compound; space group; method; bulk modulus [GPa]
CaCd3S4; Pm-3m; DFT-r2SCAN; 76
Mn3Co2As5; P6_3/mmc; DFT-r2SCAN; 86
Fe7Rh2Ga; P4/mmm; DFT-PBEsol; 198
potassium gallium disulfide; I-42d; DFT-r2SCAN; 34